First-principles data

With GGA-PBEsol, we obtain for the Cd_Zn⁰ defect (site 2 of 3) in ordered Cd0.5Zn0.5O [P3m1, No. 156] (36-atom host supercell, chemical potentials taken from the elemental phases) a ΔEf of 0.8 eV. With r²SCAN, we obtain for the C_i⁰ defect in ordered W0.75Mo0.25Si2 [P2/m, No. 10] (24-atom host supercell, chemical potentials taken from the elemental phases) a ΔEf of 4.7 eV. With GGA-PBE, we obtain for a neutral Ba vacancy in cubic BaZrO3 [Pm-3m] (40-atom cell, from the pure elements) a ΔEf of 8.1 eV. With SevenNet-l3i5 (machine-learned potential), we obtain for the Vac_Si⁰ defect (site 3 of 8) in GeSi8C3 [P3m1, No. 156] (36-atom host supercell, chemical potentials taken from the elemental phases) (remark: doubtful: it relaxed to a cell whose proportions differ from the given one's by over 8%) a ΔEf of -0.1 eV. Calculations on the Vac_Na⁰ defect (site 1 of 2) in Na2Zn3Te4 [P-43m, No. 215] (36-atom host supercell, chemical potentials taken from the elemental phases) with MACE-MPA-0+D3(BJ) (machine-learned potential) yield a ΔEf of 1.1 eV. Calculations on the Si_C⁰ defect (site 1 of 3) in C3Si3N8 [Pm, No. 6] (42-atom host supercell, chemical potentials taken from the elemental phases) with GGA-PBEsol (remark: doubtful) yield a ΔEf of -4.2 eV. Calculations on the Vac_Sb⁰ defect (site 1 of 2) in SnGeSb4Te8 [P-1, No. 2] (28-atom host supercell, chemical potentials taken from the elemental phases) with GGA-PBE (remark: doubtful: it includes the strain energy of another functional's geometry) yield a ΔEf of 0.2 eV. With PET-MAD-S 1.6 (machine-learned potential), we obtain for a neutral In interstitial in In7AlN8 [Cm] (32-atom cell, from the pure elements) a ΔEf of 6.2 eV. Calculations on the Sn_Hf⁰ defect (8-fold site) in Hf2SnSiO8 [I-4m2, No. 119] (24-atom host supercell, chemical potentials taken from the elemental phases) with GGA-PBE (remark: doubtful) yield a ΔEf of 6.6 eV. Calculations on a neutral Ge vacancy (next to 4 Ge) in Ge2SiC [Cm] (32-atom cell, from the pure elements) with PET-MAD-S 1.6 (machine-learned potential) yield a ΔEf of 0.9 eV. Calculations on the Vac_Cl⁰ defect (3-fold site) in Cs2NaCl3 [P-3m1, No. 164] (24-atom host supercell, chemical potentials taken from the elemental phases) with GGA-PBEsol yield a ΔEf of 4.3 eV. Calculations on a neutral Hg-on-Cd antisite (site 2 of 4) in Cd4Hg2S3Se3 [P3m1] (36-atom cell, from the pure elements) with PBE+D3(BJ) (remark: doubtful: it includes the strain energy of another functional's geometry) yield a ΔEf of 0.9 eV.